According to r²SCAN+rVV10, a single Ir adatom on Ir(111) with 25% of the surface-layer atoms replaced by Zr (remark: functionals disagree on its spin; the added element's arrangement is assumed) has a closest Ir separation at the energetically most favourable adsorption site of 2.49 angstrom, a h<sub>ad</sub> at the global-minimum site (zero at the clean surface's outermost atom) of 1.59 angstrom, a q<sub>Bader</sub> at the most stable adsorption site of -0.32 e and an abs(m<sub>s</sub>) of the adatom from Hirshfeld partitioning, lowest-energy adsorption site of 1.02 Bohr magnetons.